B2 LaTl was studied in DFT-PBE, where its energy of formation equals -0.42 eV per atom.
Within DFT-r2SCAN, Ba₃O(CO₄) (Pnma, #62) is found to have an energy of formation of -2.53 eV per atom.
Within r2SCAN+rVV10, K₂ZnH₄ (P2₁/m, #11) (no spin) is found to have an energy of formation of -0.31 eV per atom.
Within HSE06+D3, NbOF₃ (Imm2, #44) is found to have an energy of formation of -2.99 eV per atom.
Within r2SCAN+D4, ZrO(TeO₃) (P2₁/c, #14) is found to have an energy of formation of -2.43 eV per atom.
Within r2SCAN+rVV10, Ba₂Be₃O₅ (P321, #150) is found to have an energy of formation of -2.96 eV per atom.
Within r2SCAN+rVV10, CsIrPtSb₂ (I4̄m2, #119) is found to have an energy of formation of -0.39 eV per atom.
Co2Ni3Al4 (I4/mmm) was studied in DFT-r2SCAN, where its energy of formation equals -0.54 eV per atom.
Rb₃Cu₈S₆ (C2/m, #12) was studied in DFT-r2SCAN, where its energy of formation equals -0.61 eV per atom.
Within DFT-r2SCAN, NaLaTe₂ (R3̄m, #166) is found to have an energy of formation of -1.67 eV per atom.
Within r2SCAN+rVV10, RbCu₂Si (P6₃/mmc, #194) is found to have an energy of formation of -0.04 eV per atom.
BaPt₂B₂C (I4/mmm, #139) was studied in DFT-r2SCAN, where its energy of formation equals -0.44 eV per atom.
KLiSi₂O₅ (P2₁, #4) was studied in DFT-r2SCAN, where its energy of formation equals -2.80 eV per atom.
Within DFT-r2SCAN, Ba₂CuNiN₂ (P2₁/m, #11) is found to have an energy of formation of -0.53 eV per atom.
Ag₂CrO₂ (P3̄m1, #164) was studied in DFT-r2SCAN, where its energy of formation equals -1.33 eV per atom.
K₂CdSiO₄ (I4̄, #82) was studied in DFT-r2SCAN, where its energy of formation equals -2.21 eV per atom.
Within r2SCAN+rVV10, CsBePS₄ (I4̄, #82) is found to have an energy of formation of -0.97 eV per atom.
Within DFT-r2SCAN, K₃PO₄ (Pnma, #62) is found to have an energy of formation of -2.39 eV per atom. In experiments on it, the formation enthalpy is -1950.2 kJ/mol (298.15 K).
AcZn₃P₃ (Pnma, #62) was studied in r2SCAN+rVV10, where its energy of formation equals -0.75 eV per atom.
CaLaPtGe (Amm2, #38) was studied in DFT-r2SCAN, where its energy of formation equals -0.97 eV per atom.
Y₂Rh₂Al (C2/c, #15) was studied in DFT-r2SCAN, where its energy of formation equals -0.93 eV per atom.
SrCuSF (P4/nmm, #129) was studied in DFT-r2SCAN, where its energy of formation equals -2.31 eV per atom.
Ge3Si2Te5 (Cm) was studied in DFT-r2SCAN, where its energy of formation equals 0.09 eV per atom.
Ba₂Pd₂Sn (C2/c, #15) was studied in DFT-r2SCAN, where its energy of formation equals -0.72 eV per atom.
δ′-LiAl₃ was studied in r2SCAN+rVV10, where its energy of formation equals -0.08 eV per atom.
Within r2SCAN+rVV10, Mo3B2S9 (P-62m) is found to have an energy of formation of -0.78 eV per atom.
Within DFT-r2SCAN, SrGeSi3O9 (P-6c2) is found to have an energy of formation of -2.85 eV per atom.
Within DFT-r2SCAN, inverse Heusler Fe₂CoGe is found to have an energy of formation of -0.10 eV per atom.
NbSe₂Cl₂ (C2/m, #12) was studied in HSE06+D3, where its energy of formation equals -1.08 eV per atom.
Within DFT-r2SCAN, SrZnCl₄ (I4₁/a, #88) is found to have an energy of formation of -2.12 eV per atom.
Within r2SCAN+rVV10, InPb₃ (Pm3̄m, #221) is found to have an energy of formation of 0.01 eV per atom.
Within r2SCAN+U, VMoO5 (Cm) is found to have an energy of formation of -2.13 eV per atom.